DFT results

Crystal; Symmetry; Case; Theory; Remark; Result
gas-phase DEA reaction CFClI2 + e⁻ → CFI2 + Cl⁻; -; -; PBE0-D3(BJ)//ωB97X-D3(BJ); not checked against measurements; reaction threshold energy from thermochemistry at 0 K -0.49 eV
free-standing (101) slab of polar orthorhombic (Pca21) HfO2 with 12 cation layers; -; polar axis c, with 1 × (F⁻ added on the positive face and O replaced by F on the negative face) per 36 Å² cell; r2SCAN+rVV10; not checked against measurements; "average bond length in cation layer 1 from the positive polar surface 2.061 Å; average bond length in cation layer 2 from the positive polar surface 2.153 Å; average bond length in cation layer 3 from the positive polar surface 2.141 Å; average bond length in cation layer 4 from the positive polar surface 2.133 Å; average bond length in cation layer 5 from the positive polar surface 2.132 Å; average bond length in cation layer 6 from the positive polar surface 2.131 Å"
wurtzite GaN with 8.33% La on the cation sublattice; -; (0001) film at +3% biaxial strain, one quasi-random Ga44La4N48 cell; r2SCAN+rVV10; -; "volume/cation 24.99 Å³; c-to-a ratio 1.541; average internal structural parameter u 0.3868; σ_∥ (mean in-plane stress, tensile positive) 10.0 GPa"
Si-I; -; Os interstitial defect, charge +1, spin 1/2, about D2d symmetry, nucleus: Si with 4 Si at 2.33 to 2.39 Å and 1 Os at 2.46 Å, 2.46 Å from the atom with the most spin, mean of 4 alike; HSE06; "sensitive to the k-mesh; the isotropic part lacks core polarization"; "²⁹Si HFC A_xx (principal value of smallest magnitude) -0.89 MHz; middle principal silicon-29 HFC value by magnitude -1.11 MHz; ²⁹Si principal hyperfine coupling constant of largest magnitude -31.2 MHz"
theta-Al2O3; -; Al-site vacancy, charge -2, spin 1/2, on the Al site with 4 O at a mean 1.77 Å, about Cs symmetry, nucleus: Al with 4 O at 1.75 to 1.77 Å, 4.31 Å from the atom with the most spin, mean of 2 alike; DD-PBE0 on HSE06 geometries; the isotropic part lacks core polarization; "isotropic hyperfine parameter a for ²⁷Al 0.69 MHz; ²⁷Al anisotropic hyperfine constant b (A∥ = a + 2b) 0.34 MHz"
co-substituted orthorhombic HfO2 (space group Pbcn, No. 60) with cation-site occupancies of 6.25% Gd and 3.12% Ti and 1.56% of the O sublattice unoccupied to balance the charge; -; stress-free, one quasi-random Hf29Gd2TiO63 cell; r2SCAN+rVV10; -; volume/cation 36.39 Å³
V_O with added S near the a-HfO2/a-In2O3 interface; -; 1.0 Å into the amorphous HfO2 from interface 1; TASK; "one site in one model; shallow levels aren't counted"; "q(E_F = E_VBM), a-In2O3 4 e; thermodynamically stable charge state for E_F at the a-In2O3 CBM 0.00 e"
SiOCH, modeled as methylated amorphous SiO2 with 2.8 Si-CH3 and 1.4 OH per nm²; -; "bis(ethylcyclopentadienyl)ruthenium adsorbed on a full inhibitor layer of methanesulfonic acid (bound by MeSO3H + OH* → CH3SO3* + H2O; 0.7 per nm²), 1.45 nm² cell"; rev-vdW-DF2//r2SCAN+rVV10; "not checked against measurements; one patch of a glass that a learned potential made; the slab may have a lower form"; energy change on adsorption of the intact molecule (negative if bound) -0.59 eV
CuAu-I ordered InGaAs2; P-4m2; interstitial As, In and Ga in alternate (001) planes (the real alloy is mostly random), charge +1; r2SCAN; "such values missed their lab check; one k-point can split like atoms by about 0.3 eV"; As 3d binding-energy shift from the defect-free crystal in the initial-state approximation (average of 2 atoms 4.7 Å from the defect center) 0.20 eV
pristine Cu(111); -; "tricarbonyl(trimethylenemethane)ruthenium adsorbed on a full inhibitor layer of benzotriazole (bound by benzotriazole → C6H4N3* + ½ H2; 4.7 per nm²), less one molecule per cell,, 1.48 nm² cell"; r2SCAN+rVV10; not checked against measurements; energy change on adsorption of the intact molecule (negative if bound) -0.58 eV
Al3Nb; I4/mmm; 0.2 at.% excess Al, D022 structure; r2SCAN + transition-state theory with r2SCAN vibrations; "this method missed its lab check on diffusion in compounds; leaves out a mechanism that could be faster; a lower path may exist"; "E_a(D_f.u., ⊥ c, 300 °C) for net transport of whole formula units, non-tracer 4.62 eV; log10 D of whole formula units (D in cm²/s, net transport, not tracer) at 100 °C, perpendicular to the c axis -63.6; log10 D of whole formula units (D in cm²/s, net transport, not tracer) at 300 °C, perpendicular to the c axis -41.9; log10 D of whole formula units (D in cm²/s, net transport, not tracer) at 400 °C, perpendicular to the c axis -35.8; D_0,⟂c(formula unit), net transport, not tracer 0.06 cm²/s; basal-plane activation volume for net diffusive transport of whole formula units (not tracer diffusion) 0.21 atomic volumes"
bilayer of α-In2Se3 (fourfold side up) on α-In2Se3 (fourfold side down) in AbBcA CaBbC stacking; -; sites lettered from the bottom, anions in capitals; rev-vdW-DF2; "not checked against measurements; sensitive to the choice of valence shells"; "energy relative to AbBcA BcAaB stacking 20.21 meV per unit cell; vertical distance between the nearest atomic planes of adjacent layers 3.005 Å"
an O vacancy in amorphous Ga-Zn oxide (Ga:Zn = 1:1); -; 162-atom sample no. 5; HISS; "a learned potential made the glass; not checked against measurements; corrected for the glass's own relaxation"; (+2/0) charge transition level below the conduction band minimum, between the most stable site of each charge state 0.49 eV
pristine W(110); -; diethyl disulfide adsorbed, 1.13 nm² cell, gas at 10 Pa; transition-state theory on optB88-vdW//r2SCAN+rVV10; "not checked against measurements; a lower, reacted state exists"; log10 θ_eq of the intact molecule at 250 °C, neglecting reactions 0.0
amorphous InGaZnO4 (cooled at 3 K/ps); -; In atom (bonded to 5 O at 2.06 to 2.23 Å), defect-free, quenched sample 2; r2SCAN with semicore states; "such values missed their lab check, which had only other elements; a learned potential made the glass; the sign means little, as η is near 1"; ¹¹⁵In quadrupolar coupling constant C_Q 263 MHz
hydrogenated amorphous silicon carbonitride (SiCN:H) with 21% H (modelled as Si46N32C26H28); -; reaction Si-N + HF → Si-F + H-N of one molecule with one Si-N bond, at one 1.79 Å bond picked as typical, with the attacked Si bonded to 3 N and 1 C, and the leaving N to 3 Si at angles of 116° and 120° to the bond; r2SCAN+rVV10; "this method missed its lab check on reaction energies; the glass is a bond-switching model; this glass's gap and easiest reactions may be those of defects; the attacked bond doesn't fully break"; E(product) − E(empty glass) − E(free molecule) -0.27 eV
amorphous InGaO_x (In/Ga = 1/5); -; O atom (bonded to 3 Ga at 1.83 to 1.98 Å), defect-free, quenched sample 1; HSE06 on r2SCAN geometries; "such values missed their lab check; a learned potential made the glass"; electric quadrupole coupling constant C_Q of the O-17 nucleus 6.64 MHz
neutral Sc atom interacting with a neutral Cr atom in vacuum; -; lowest electronic state found; scalar-relativistic r2SCAN; -; "HOMO level at 1.1 Å separation -3.26 eV; HOMO level at 1.2 Å separation -2.56 eV; HOMO level at 1.3 Å separation -2.13 eV; HOMO level at 1.4 Å separation -2.97 eV; HOMO level at 1.5 Å separation -3.18 eV; HOMO level at 1.6 Å separation -3.46 eV"
cation–anion co-doped tetragonal Hf0.5Zr0.5O2 (P42/nmc) with V on 12.5% of cation sites and N on 6.25% of anion sites; -; stress-free, one quasi-random Hf14Zr14V4O60N4 cell; LDA; "the same calculation in r2SCAN+rVV10 missed its lab check; the tetragonal cell is distorted, and is tetragonal only on average"; "orientationally averaged static dielectric constant, clamped cell 38.9; smallest principal static relative permittivity, strain-clamped 21.7; intermediate principal value of the clamped static dielectric tensor 39.2; highest principal component of the static clamped-strain permittivity 56.0"
wurtzite AlN; -; interstitial N, charge +1, spin 1, about Cs symmetry; DD-PBE0 on HSE06 geometries; "such values missed their lab check; not corrected for spin contamination; values under 150 MHz may be the supercell's"; "electron spin dipole-dipole part of the fine-structure parameter D 18957 MHz; magnitude of the transverse zero-field splitting from dipolar spin-spin coupling alone 7 MHz"
neutral Cl atom interacting with a neutral Sb atom in vacuum; -; lowest electronic state found, classical scattering by the repulsive part of the potential, Sb striking Cl at rest, by laboratory energy; scalar-relativistic r2SCAN; not checked against measurements; "nuclear stopping cross section at 443 eV 694 eV Å²; nuclear stopping cross section at 1330 eV 1230 eV Å²; nuclear stopping cross section at 4435 eV 2120 eV Å²; nuclear stopping cross section at 13304 eV 3070 eV Å²"
oxygen-vacancy–hydrogen complex near the amorphous SiO2/amorphous InGaZnO4 interface (model no. 2); -; 0.5 Å into the amorphous SiO2 from interface 2; HSE06; "one site in one model; not checked against measurements"; hydrogen binding energy (positive when bound, relative to the free atom) for a charge-conserving reaction at q = +1 4.00 eV
gas-phase DEA pathway from RhH(PF3) to the fragment anion PF3⁻ and its neutral counterpart RhH; -; -; r2SCAN-D4//ωB97X-D3(BJ); not checked against measurements; reaction threshold energy from thermochemistry at 0 K 2.44 eV
CaSn; Cmcm; axes c < a < b; RPBE + Boltzmann transport with electron-phonon scattering; the same calculation in r2SCAN missed its lab check; "phonon-limited electrical resistivity along a at 295 K 38.0 uOhm cm; ρ_ph along the b axis at 295 K 69.4 uOhm cm; ρ_c(295 K), phonon-limited 34.1 uOhm cm; electron-phonon resistivity ρ_e-ph at 295 K (inverse of the orientationally averaged conductivity) 42.8 uOhm cm; electron mean free path λ at 295 K, from the ρλ product and the phonon-limited resistivity 6.50 nm"